Calculations on 1T-niobium disulphide (-1% uniaxial strain along [11-20]) with GFN1-xTB (tight binding) yield a density of states within about 0.2 eV of the Fermi level of 1.094 states/eV per atom, a mean Fermi velocity of 2.122 10⁵ m/s, an energy relative to the unstrained cell of 0.292 meV/atom and a uniaxial stress, positive in tension of -0.934 GPa. With DFT-r2SCAN, we obtain for BaAl₂NbO₆ (space group I4̄2m) a formation energy of -2.83 eV per atom.